DFT results

TiO2-terminated tetragonal SrTiO3(001), initially clean, with 7.4 HF nm⁻² adsorbed, surface unit cell of 1.21 nm² by r²SCAN+rVV10 (remark: a rebuilt layer, which a real surface needn't reach; from a provisional projection) -> mean ICOHP per H-O bond, added H with 1 O neighbors -9.16 eV, avg. H-O bond order from ICOBI, added H on 1 O 0.75